First-principles data

When a (331)-oriented C15b CaMgNi<sub>4</sub> surface is calculated with DFT-r2SCAN, the surface energy is 1.54 J/m2.

When a (110)-oriented SrAg<sub>4</sub>Cd surface [Cmmm] is calculated with DFT-r2SCAN, the surface energy is 0.77 J/m2.

We ran r2SCAN+rVV10 on a (11-26)-oriented GeAs<sub>3</sub>S<sub>6</sub> surface [R3] and found that its surface energy is 0.24 J/m2.

We ran r2SCAN+rVV10 on a (11-20)-oriented Bi<sub>4</sub>Te<sub>3</sub>S<sub>3</sub> surface [R3m] and found that its surface energy is 0.56 J/m2.

When a (01-15)-oriented ScTi<sub>2</sub>N<sub>2</sub> surface [R-3m] is calculated with DFT-r2SCAN, the surface energy is 1.64 J/m2.

We ran DFT-r2SCAN on the (221) surface of La3AlO [Pm-3m] and found that its surface energy is 1.07 J/m2.

When the (01-12) surface of PdGeF6 [R-3] is calculated with DFT-r2SCAN, the surface energy is 0.42 J/m2.

We ran DFT-r2SCAN on a (10-1)-oriented Y<sub>3</sub>AsSe<sub>2</sub> surface [C2/m] and found that its surface energy is 0.65 J/m2.

We ran DFT-r2SCAN on the (010) surface of Sr2TaN3 [C2/c] and found that its surface energy is 0.76 J/m2.

When a (10-12)-oriented CaMgZnP<sub>2</sub> surface [P3m1] is calculated with r2SCAN+rVV10, the surface energy is 0.96 J/m2.

When a (010)-oriented CaSi<sub>7</sub>N<sub>10</sub> surface [Pc] is calculated with r2SCAN+rVV10, the surface energy is 2.31 J/m2.

We ran DFT-PBEsol on a (011)-oriented perovskite CaNbO<sub>3</sub> surface and found that its surface energy is 1.42 J/m2.

When a (110)-oriented orthorhombic perovskite bismuth indate surface [Pna2<sub>1</sub>] is calculated with DFT-r2SCAN, the surface energy is 0.85 J/m2.

When the (111) surface of MnFeGa2 [I4/mmm] is calculated with DFT-r2SCAN, the surface energy is 1.46 J/m2.

We ran DFT-r2SCAN on the (0001) surface of V5Al2C3 [R-3m] and found that its surface energy is 2.42 J/m2.

When a (100)-oriented brannerite-type zinc metavanadate surface [C2/m] is calculated with DFT-r2SCAN, the surface energy is 0.68 J/m2.